Calculated properties

Within r2SCAN, AlBa₃N₃ (space group P6₃/m, hexagonal) is found to have a formation energy of -0.87 eV per atom. Within r2SCAN+rVV10, Sr3CuAu2 (space group Cmcm) is found to have a formation energy of -0.53 eV per atom. SnGaAgTe₄ (space group I4̄, tetragonal) was studied in r2SCAN+rVV10, where its formation energy equals -0.25 eV per atom. ThZn₁₂Si₅O₂₄ (space group P1, triclinic) was studied in r2SCANh, where its formation energy equals -2.29 eV per atom.